First-principles data

| Compound | Space group | System | Theory | Remark | Result |
|---|---|---|---|---|---|
| MoSi2-type Ti2Pd | - | structure optimized with r2SCAN | LAK + Boltzmann transport with a constant relaxation time | the same calculation in r2SCAN missed its lab check on Hall coefficients for a constant mean free path | ordinary low-field Hall coefficient R_H for B ∥ a at 295 K (negative for electrons) 0.795 ×10⁻¹⁰ m³/C; low-field ordinary Hall coefficient R_H at 295 K for B ∥ c -0.542 ×10⁻¹⁰ m³/C; low-field ordinary Hall constant at 295 K, averaged over field directions (positive if hole-like) 0.350 ×10⁻¹⁰ m³/C |
| La3InC | Pm-3m, #221 | structure optimized with r2SCAN | HSE06 + Boltzmann transport with a constant relaxation time | the same calculation in r2SCAN missed its lab check on Hall coefficients for a constant mean free path | ordinary low-field Hall coefficient R_H at 295 K (negative for electrons) 16.7 ×10⁻¹⁰ m³/C |